Formula; Space group; Case; Functional; Direction-averaged surface stress (tensile positive) [N/m]
(110) Ti6CN2 surface; P42/mnm; top layer 3 Ti, then Ti6C2N4; r²SCAN; 1.3
(112) CaBiS2F surface; P4/nmm; top layer CaS, then Bi; r2SCAN+rVV10; 0.2